CaPt2 (P63/mmc), dilute Ga solute | DFT (r2SCAN) (remark: it replaces Pt; with a chemical potential of -0.75 eV for the replaced atom) | enthalpy of dissolution of the solute from its elemental form: -1.03 eV
CrB-type WB, dilute substitutional O on the B site | DFT (r2SCAN) (remark: with a chemical potential of -0.66 eV for the replaced atom) | enthalpy of dissolution of the solute from its elemental form: 0.22 eV
tetragonal Ta3B2 (#127), dilute substitutional Y on the Ta site | DFT (r2SCAN) (remark: with a chemical potential of -0.17 eV for the replaced atom) | enthalpy of dissolution of the solute from its elemental form: 2.74 eV
fluorite-type CoSi2 (#225), dilute Y impurity | DFT (r2SCAN) (remark: it replaces Si; with a chemical potential of -0.25 eV for the replaced atom) | enthalpy of dissolution of the solute from its elemental form: 1.98 eV
orthorhombic ScPtZn (#63), dilute Si impurity | DFT (r2SCAN) (remark: it replaces Zn; with a chemical potential of -0.41 eV for the replaced atom) | enthalpy of dissolution of the solute from its elemental form: -0.49 eV
cubic TiV3N4 (#221), dilute Mg impurity | DFT (r2SCAN) (remark: it replaces V; with a chemical potential of -1.68 eV for the replaced atom) | enthalpy of dissolution of the solute from its elemental form: -1.77 eV
Ti2GeSi (P21/m), dilute Y solute | DFT (r2SCAN) (remark: it replaces Ti; with a chemical potential of -1.33 eV for the replaced atom) | enthalpy of dissolution of the solute from its elemental form: -0.56 eV
cubic HfB12 (#225), dilute Cr impurity | DFT (r2SCAN) (remark: it replaces Hf; with a chemical potential of -3.21 eV for the replaced atom) | enthalpy of dissolution of the solute from its elemental form: 0.03 eV
rhombohedral graphite (C) (#166), dilute Ba impurity | r²SCAN+rVV10 (remark: it replaces C) | enthalpy of dissolution of the solute from its elemental form: 7.65 eV | solution enthalpy at the solid solubility limit: 8.77 eV | relaxation volume ΔV_rel: 4.8 Å³ per solute atom | strongest impurity–vacancy binding energy (vacancy on a neighbouring site): 6.84 eV
orthorhombic Zr2Ga3 (#43), dilute Al impurity | DFT (r2SCAN) (remark: it replaces Ga; with a chemical potential of -0.53 eV for the replaced atom) | enthalpy of dissolution of the solute from its elemental form: -0.50 eV
cubic TiW3 (#225), dilute Te impurity | DFT (r2SCAN) (remark: it replaces W; with a chemical potential of -0.11 eV for the replaced atom) | enthalpy of dissolution of the solute from its elemental form: 0.75 eV
monoclinic La5Ir2 (#15), dilute Sn impurity | DFT (r2SCAN) (remark: it replaces Ir; with a chemical potential of -2.08 eV for the replaced atom) | enthalpy of dissolution of the solute from its elemental form: -1.53 eV
rhombohedral Sb (#166), dilute Cr impurity | r²SCAN+rVV10 (remark: it replaces Sb) | enthalpy of dissolution of the solute from its elemental form: 0.98 eV | solution enthalpy at the solid solubility limit: 1.27 eV | relaxation volume ΔV_rel: -18.7 Å³ per solute atom | magnetic moment m of the solute: 3.7 μB
cubic Rh (#225), dilute Mo impurity | DFT (r2SCAN) (remark: it replaces Rh) | enthalpy of dissolution of the solute from its elemental form: -1.01 eV | solution enthalpy at the solid solubility limit: 0.23 eV | relaxation volume ΔV_rel: 1.5 Å³ per solute atom | strongest impurity–vacancy binding energy (vacancy on a neighbouring site): -0.11 eV
cubic perovskite SrNbO3 (#221), dilute Co impurity | DFT (r2SCAN) (remark: it replaces Nb; with a chemical potential of -0.12 eV for the replaced atom) | enthalpy of dissolution of the solute from its elemental form: 1.74 eV
rock salt ZrN, dilute Ru impurity | DFT (r2SCAN) (remark: it replaces Zr; with a chemical potential of -2.72 eV for the replaced atom) | enthalpy of dissolution of the solute from its elemental form: 2.31 eV
hexagonal Laves phase TaCr2, dilute Ga impurity | DFT (r2SCAN) (remark: it replaces Cr; with a chemical potential of 0.0 eV for the replaced atom) | enthalpy of dissolution of the solute from its elemental form: -0.91 eV
cubic Al (#225), dilute Nb impurity | DFT (r2SCAN) (remark: it replaces Al) | enthalpy of dissolution of the solute from its elemental form: -1.03 eV | solution enthalpy at the solid solubility limit: 0.89 eV | relaxation volume ΔV_rel: 2.2 Å³ per solute atom | strongest impurity–vacancy binding energy (vacancy on a neighbouring site): -0.32 eV
orthorhombic SrPdIn2 (#63), dilute Al impurity | DFT (r2SCAN) (remark: it replaces In; with a chemical potential of -0.63 eV for the replaced atom) | enthalpy of dissolution of the solute from its elemental form: -0.43 eV
hexagonal Ti3AlC2 (#194), dilute Te impurity | DFT (r2SCAN) (remark: it replaces Al; with a chemical potential of -0.78 eV for the replaced atom) | enthalpy of dissolution of the solute from its elemental form: -1.42 eV
ErPdAs (Pnma), dilute S solute | DFT (r2SCAN) (remark: it replaces As; with a chemical potential of -0.84 eV for the replaced atom) | enthalpy of dissolution of the solute from its elemental form: -0.69 eV
C49 TiSi2 (#63), dilute Zn impurity | DFT (r2SCAN) (remark: it replaces Si; with a chemical potential of -0.05 eV for the replaced atom) | enthalpy of dissolution of the solute from its elemental form: 0.01 eV
tetragonal MnCo2Ga4 (#123), dilute Fe impurity | DFT (r2SCAN) (remark: it replaces Co; with a chemical potential of -0.31 eV for the replaced atom) | enthalpy of dissolution of the solute from its elemental form: 0.00 eV
CrB4 (Pnnm), dilute Si solute | DFT (r2SCAN) (remark: it replaces B; with a chemical potential of -0.15 eV for the replaced atom) | enthalpy of dissolution of the solute from its elemental form: 1.59 eV
tetragonal LaB2C2 (#127), dilute Si impurity | DFT (r2SCAN) (remark: it replaces B; with a chemical potential of -0.83 eV for the replaced atom) | enthalpy of dissolution of the solute from its elemental form: 1.11 eV
cubic ZrCu2Zn (#225), dilute Rh impurity | DFT (r2SCAN) (remark: it replaces Cu; with a chemical potential of -0.11 eV for the replaced atom) | enthalpy of dissolution of the solute from its elemental form: -0.71 eV
orthorhombic ScGe2 (#63), dilute S impurity | DFT (r2SCAN) (remark: it replaces Ge; with a chemical potential of 0.0 eV for the replaced atom) | enthalpy of dissolution of the solute from its elemental form: -1.07 eV
cubic AlTi7N8 (#225), dilute S impurity | DFT (r2SCAN) (remark: it replaces N; with a chemical potential of -2.84 eV for the replaced atom) | enthalpy of dissolution of the solute from its elemental form: 0.36 eV
base-centered orthorhombic (BCO) TiNi, dilute Si impurity | DFT (r2SCAN) (remark: it replaces Ni; with a chemical potential of -0.76 eV for the replaced atom) | enthalpy of dissolution of the solute from its elemental form: -1.08 eV
LaRh2Ge2 (I4/mmm), dilute P solute | DFT (r2SCAN) (remark: it replaces Ge; with a chemical potential of -1.11 eV for the replaced atom) | enthalpy of dissolution of the solute from its elemental form: -1.66 eV
monoclinic Ni3PtSi4 (#11), dilute W impurity | DFT (r2SCAN) (remark: it replaces Pt; with a chemical potential of -1.3 eV for the replaced atom) | enthalpy of dissolution of the solute from its elemental form: 0.61 eV
hexagonal Rh2Al5 (#194), dilute Si impurity | DFT (r2SCAN) (remark: it replaces Al; with a chemical potential of -0.3 eV for the replaced atom) | enthalpy of dissolution of the solute from its elemental form: 0.45 eV